Q: What does RPBE give for the (V(Ti)–Pt(Ti)) defect complex in alpha-Ti (space group P6_3/mmc) (at the lowest point of the migration energy curve)?
A: The local moment on the solute is 0.0 μB and the change in the total moment from the defect is 0.0 μB.